Task: estimate the HISS result for a C vacancy near the interface of SiO2 on 4H-SiC(11-20) (0.8 Å into the 4H-SiC from interface 2, at a site bonded to 1 O + 3 Si) (remark: one site in one model; one charge is only metastable; the defect moves or rebonds away from this site; includes a wider rearrangement of the stack; the same calculation in HSE06 missed its lab check).
Answer: defect level (0/-1) above E_V of 4H-SiC 4.32 eV